Calculated properties

ordered W₀.₅Mo₀.₅Te₂ [No. 59] by r2SCAN+rVV10 -> calculated minimum vertical band gap 0.933 eV
GaP, neutral vacant Ga site, 32-atom cell, P-rich by DFT-PBE -> formation energy 3.49 eV
ordered KBa₁.₅SrCa₀.₅ [No. 160] by DFT (LDA) -> electronic density of states near the Fermi level (within about 0.4 eV) 1.414 states/eV per atom
ZrTaC2 [P4/mmm], neutral C vacancy (next to 2 Ta and 4 Zr), 32-atom cell, from the pure elements by PET-OMat-S (machine-learned potential) -> formation energy 0.92 eV
InCu₇O₄ [No. 10], F dopant on an O site (4-fold site), 1 in 8 by DFT-PBE (remark: doubtful: it includes the strain energy of another functional's geometry) -> substitution energy E_sub -0.16 eV
ordered Na₀.₅Li₁.₅S [No. 227], neutral interstitial S, 24-atom cell, from the pure elements by SevenNet-0 (machine-learned potential) -> formation energy 1.72 eV
CdZrNi₂In [No. 65] by LAK (remark: doubtful: the average over energy may be far from the value at the Fermi level itself, and can even change the other way) -> electronic density of states near the Fermi level (within about 0.4 eV) 0.550 states/eV per atom
Mn₄S₅O₃ [No. 6] by DFT-PBE (remark: not the ground state) -> magnetization M 0.95 μ_B/atom